r²SCAN+D3(BJ) run on SSe7Ti2V2 (P3m1, trigonal) (remark: doubtful: the average over energy may be far from the value at the Fermi level itself, and can even change the other way) finished: DOS near EF (about ±0.4 eV) = 0.307 states/eV per atom
DFT-r2SCAN run on intermetallic FeCo2Al3 (I4/mmm, tetragonal), I4/mmm site ordering, fraction of unlike pairs = 56% finished: DOS near EF (about ±0.4 eV) = 0.537 states/eV per atom, relative energy vs. P4/mmm ordering = -9.334 meV atom⁻¹
DFT-r2SCAN run on CCo4N (Fdd2, orthorhombic) finished: DOS near EF (about ±0.4 eV) = 0.871 states/eV per atom
MVS run on Cu12Zn3Sn (P4/mmm), at 16 GPa (remark: doubtful: the run may have ended in a false, metastable or unconverged electronic or spin state) finished: DOS near EF (about ±0.4 eV) = 0.253 states/eV per atom
DFT-PBEsol run on La3ScTi5Ga6 (F222) finished: DOS near EF (about ±0.4 eV) = 1.115 states/eV per atom, degree of spin polarisation around EF = 4.75 %, largest atomic spin magnetic moment = 0.672 μB
vdW-DF-cx run on intermetallic HfTiPt3Ni3 (Fmmm, orthorhombic), under 6 GPa pressure finished: DOS near EF (about ±0.4 eV) = 0.494 states/eV per atom
DFT-PBEsol run on intermetallic Nb11Ru (Immm, orthorhombic), uniaxial strain ε = -1.5% along [010] finished: DOS near EF (about ±0.4 eV) = 1.082 states/eV per atom, energy relative to the unstrained structure = 2.896 meV atom⁻¹, uniaxial stress (tension positive) = -3.147 GPa
DFT-r2SCAN run on molybdenum chromium silicide (Mo4CrSi3) (I4/mcm, tetragonal), -1% isotropic strain within the (100) plane finished: DOS near EF (about ±0.4 eV) = 0.641 states/eV per atom, energy relative to the unstrained structure = 4.114 meV atom⁻¹, ⟨σ∥⟩ (tension positive) = -4.751 GPa
BEEF-vdW run on Ti4Ir2Co4NiPtAl4 (I-42m) finished: DOS near EF (about ±0.4 eV) = 0.575 states/eV per atom, degree of spin polarisation around EF = 23.49 %, largest atomic spin magnetic moment = 1.025 μB
DFT-PBEsol run on BGa3N8Sb4 (P3m1, trigonal), same cell size and shape as Ga3Al4BN8 finished: DOS near EF (about ±0.4 eV) = 0.188 states/eV per atom
vdW-DF2 run on Mg2Rh4Si3SnY2 (C2/m, monoclinic) finished: DOS near EF (about ±0.4 eV) = 0.474 states/eV per atom
GAM run on intermetallic Au2Sn3Pb (Pn-3m, cubic) (remark: doubtful: the k-mesh, or the interpolation on it, may be too coarse) finished: DOS near EF (about ±0.4 eV) = 0.627 states/eV per atom
DFT-r2SCAN run on niobium molybdenum tungsten sulfide (Nb2MoWS10) (P-4m2, tetragonal) (remark: doubtful) finished: DOS near EF (about ±0.4 eV) = 0.366 states/eV per atom
DFT-r2SCAN run on C2GeNb (P3m1, trigonal) finished: DOS near EF (about ±0.4 eV) = 0.305 states/eV per atom
DFT-PBEsol run on intermetallic MnNi3Ga2 (P-3m1, trigonal), moments aligned in the same direction finished: DOS near EF (about ±0.4 eV) = 0.623 states/eV per atom, degree of spin polarisation around EF = -23.42 %, largest atomic spin magnetic moment = 3.256 μB
optB86b-vdW run on MnAl (Imma), no spin finished: DOS near EF (about ±0.4 eV) = 1.323 states/eV per atom